Simulation summary

r2SCAN meta-GGA gives a Cd-for-Ti substitution in NiAs-type TiSe (1 in 18) a substitutional energy of 2.46 eV.

vdW-DF2 gives a Hf-for-Ti substitution (14-fold site) in Ti<sub>2</sub>Sn [P6<sub>3</sub>/mmc] (1 in 24) (remark: doubtful: it includes the strain energy of another functional's geometry) a substitutional energy of 0.06 eV.

GGA-PBEsol predicts that a Nb-for-Sb substitution (3-fold site) in Sb<sub>2</sub>AsS<sub>2</sub> [C2/m] (1 in 12) (remark: doubtful: it includes the strain energy of another functional's geometry) has a substitutional energy of 0.45 eV.

r2SCAN meta-GGA gives an In-for-Sn substitution (site 1 of 2) in YRu<sub>4</sub>Sn<sub>6</sub> [I-42m] (1 in 18) a substitutional energy of 0.72 eV.

PET-OMat-S+D3(BJ) (machine-learned potential) predicts that a Sb-for-Se substitution (14-fold site) in La<sub>4</sub>N<sub>2</sub>Se<sub>3</sub> [C2/c] (1 in 12) has a substitutional energy of 3.21 eV.

PET-OMat-S (machine-learned potential) predicts that a Cu-for-Ni substitution (next to 4 Al and 8 Ni) in ZrNi<sub>6</sub>Al [P4/mmm] (1 in 24) has a substitutional energy of 0.15 eV.

HSE06+D3(BJ) gives a vanadium-for-W substitution (next to 2 S and 4 Se) in TaW<sub>3</sub>S<sub>5</sub>Se<sub>3</sub> [Pm] (1 in 6) a substitutional energy of -0.29 eV.

PET-OMat-S+D3(BJ) (machine-learned potential) predicts that a Sb-for-Hg substitution (site 2 of 2) in CuHgSeBr [Pmma] (1 in 8) has a substitutional energy of 0.92 eV.

HSE06 hybrid DFT gives an I-for-Se substitution in Cd<sub>5</sub>Se<sub>2</sub>Te<sub>3</sub> [Cm] (1 in 6) (remark: doubtful: it includes the strain energy of another functional's geometry) a substitutional energy of 1.32 eV.

optB88-vdW gives Li substituting for Zn (next to 6 La and 3 Mg) in MgLaZn [P31m] (1 in 9) (remark: doubtful: it includes the strain energy of another functional's geometry) a substitutional energy of 1.00 eV.

optB88-vdW predicts that a Pb-for-In substitution (site 2 of 2) in In<sub>3</sub>Ga<sub>2</sub>AlAs<sub>6</sub> [P2] (1 in 6) (remark: doubtful: it includes the strain energy of another functional's geometry) has a substitutional energy of 1.11 eV.

PET-OMat-S (machine-learned potential) predicts that a Sn-for-Ge substitution in Sc<sub>2</sub>Ge [P4/nmm] (1 in 8) has a substitutional energy of 0.44 eV.

GGA-PBEsol predicts that Sb substituting for Ni in Ni2Mn3O8 [C2/m] (1 in 8) has a substitutional energy of 0.53 eV.

HSE06 hybrid DFT gives an In-for-Al substitution in LuAuAl [P31m] (1 in 9) (remark: doubtful: it includes the strain energy of another functional's geometry) a substitutional energy of 0.25 eV.

PET-OMat-S (machine-learned potential) predicts that a K-for-Sr substitution in SrMg<sub>6</sub>Ag<sub>2</sub> [P4/mmm] (1 in 4) has a substitutional energy of 1.27 eV.

r2SCAN meta-GGA predicts that Sn substituting for In (site 1 of 6) in In3N2As [P3m1] (1 in 18) has a substitutional energy of 0.40 eV.

PET-OMat-S (machine-learned potential) predicts that a Pd-for-Ni substitution (11-fold site) in Ni<sub>2</sub>Sn [P6<sub>3</sub>/mmc] (1 in 24) has a substitutional energy of -0.11 eV.

MACE-MPA-0 (machine-learned potential) predicts that a Cu-for-Cr substitution in BaCrS<sub>2</sub> [P4/nmm] (1 in 8) has a substitutional energy of -0.11 eV.

PET-MAD-S 1.6 (machine-learned potential) gives Ca substituting for Ba in BaMnAl3 [Pm-3m] (1 in 8) a substitutional energy of 0.13 eV.

r2SCAN meta-GGA predicts that Si substituting for Ge (next to 5 Ge, 2 Mo and 3 Ti) in TiMo2Ge6 [C222] (1 in 24) has a substitutional energy of -0.33 eV.

r2SCAN meta-GGA gives a Ga-for-Ni substitution (site 3 of 3) in Pt<sub>2</sub>PdNi<sub>3</sub> [C2] (1 in 18) a substitutional energy of -0.96 eV.

OFR2 predicts that a Sc-for-Sn substitution in chalcopyrite ZnSnAs<sub>2</sub> [I-42d] (1 in 10) (remark: doubtful: it includes the strain energy of another functional's geometry) has a substitutional energy of -0.89 eV.

MS-B86bl gives a Zn-for-Al substitution in FePdAl<sub>2</sub> [P4/mmm] (1 in 16) (remark: doubtful: it includes the strain energy of another functional's geometry) a substitutional energy of 1.20 eV.

r2SCAN meta-GGA predicts that an Ag-for-Sn substitution in L12 Ni<sub>3</sub>Sn (1 in 8) has a substitutional energy of 2.10 eV.